Computed values

| compound | space group | case | functional | remark | isotropic hyperfine constant a_iso of ¹³⁹La [MHz] | anisotropic HF constant b of ¹³⁹La (defined by A∥ = a + 2b) [MHz] |
|---|---|---|---|---|---|---|
| hexagonal La2O3 | P-3m1 | Hf on La's site next to a vacancy of O, charge -3, spin 1, on the O site with 4 La at a mean 2.39 Å, about Cs symmetry, nucleus: La with 7 O at 2.36 to 2.79 Å, 3.69 Å from the atom with the most spin | DD-PBE0 on HSE06 geometries | hardly checked against measurements for such a metal; the ground state is unsure; the orbital term is left out, and may be large; the isotropic part lacks core polarization | 80.1 | 9.65 |